Computed values

Si–N bond cleavage by aqueous H2PO4⁻ in the silicon nitride cluster model Si(NH2)2(OH)-N(SiH3)2, microsolvated by 3 extra waters, 1 mol/L etchant, associative route
functional: r2SCAN-D4/SMD//B3LYP-D4
remark: this method missed its lab check; the change with temperature is unreliable; ωB97M-V's Si-N barriers are far below those from measured etch rates
log10 of the Eyring rate per bond in s⁻¹ (80 °C, 1 mol/L of etchant): 7.2
log10 of the Eyring rate per bond in s⁻¹ (160 °C, 1 mol/L of etchant): 6.4

Zr–N bond-breaking step in wet etching of surface-oxidized zirconium nitride by aqueous H2O2 (Zr(OH)3-NHZr(OH)3 cluster, no O–O scission), pathway with the entering group first bound to the metal, at 1 M etchant with 3 more explicit waters
functional: PBE0-D3(BJ)/SMD//B3LYP-D4
remark: this method missed its lab check; the change with temperature is unreliable; the metal has fewer neighbors than in many solids, so may react far more easily than its film; the metal may hold too few waters; ωB97M-V's barriers on metals are below measured ones; forms with a further bridge, which can be much lower, were left out
log10 of the Eyring rate per bond in s⁻¹ (80 °C, 1 mol/L of etchant): 4.9

Si–O bond cleavage in Si(OSiH3)(OH)2-OSiH3 (a cluster model of SiO2) by H3PO4 together with H3O⁺ in aqueous solution, 3 extra explicit H2O, [preassociated etchant] = 1 M, associative mechanism
functional: PBE0-D3(BJ)/SMD//B3LYP-D4
remark: this method missed its lab check; the change with temperature is unreliable
log10 of the Eyring rate per bond in s⁻¹ (80 °C, 1 mol/L of preassociated etchant): 0.3
log10 of the Eyring rate per bond in s⁻¹ (160 °C, 1 mol/L of preassociated etchant): 0.5

aqueous oxidation of the Si-Si bond of SiH2(NH2)-SiH3 (a cluster model of silicon-rich nitride) by HO2⁻, reactants plus 3 explicit H2O, etchant conc. 1 M, multistep oxidative route
functional: ωB97M-V/C-PCM//B3LYP-D4
remark: this method missed its lab check; the change with temperature is unreliable; probably overstates the barrier, as another protonated group would leave first
log10 of the Eyring rate per bond in s⁻¹ (80 °C, 1 mol/L of etchant): 5.9

Si-Ge bond oxidation in an aqueous medium with H2SO5 as the oxidizing agent (SiGe represented by a SiH(GeH3)2-GeH3 cluster), 3 more explicit waters, c(etchant) = 1 mol/L, etchant preassembled, oxidation in one step
functional: ωB97M-V/C-PCM//B3LYP-D4
remark: this method missed its lab check; the change with temperature is unreliable; another saddle is lower in this method; ωB97M-V's barriers for Ge and SiGe are far above those from measured etch rates
log10 of the Eyring rate per bond in s⁻¹ (80 °C, 1 mol/L of preassociated etchant): -12.9
log10 of the Eyring rate per bond in s⁻¹ (130 °C, 1 mol/L of preassociated etchant): -10.9

silicon–fluorine bond scission in Si(OH)3-F on reaction with OH⁻ under aqueous conditions, no further explicit solvent waters, etchant at 1 M, associative pathway
functional: ωB97M-V/C-PCM//B3LYP-D4
remark: this method missed its lab check; the change with temperature is unreliable; with so few waters the barrier may be far off
log10 of the Eyring rate per bond in s⁻¹ (80 °C, 1 mol/L of etchant): 4.9

Ge–O bond cleavage in Ge(OGeH3)2(OH)-OGeH3 (a cluster model of GeO2) by HF together with H3O⁺ in aqueous solution, 3 extra explicit H2O, [preassociated etchant] = 1 M, associative mechanism
functional: r2SCAN-D4/SMD//B3LYP-D4
remark: this method missed its lab check; the change with temperature is unreliable
log10 of the Eyring rate per bond in s⁻¹ (80 °C, 1 mol/L of preassociated etchant): 6.7

the aqueous oxidation of the Zn-Te bond of Zn(OH)(H2O)2-TeH (a cluster model of ZnTe) by Br2, 3 further explicit waters, etchant at 1 mol/L, multistep oxidation
functional: LC-ωPBE-D3(BJ)/SMD//B3LYP-D4
remark: this method missed its lab check; the change with temperature is unreliable; the metal has fewer neighbors than in many solids, so may react far more easily than its film; the metal may hold too few waters; ωB97M-V's barriers on metals are below measured ones
log10 of the Eyring rate per bond in s⁻¹ (80 °C, 1 mol/L of etchant): 9.0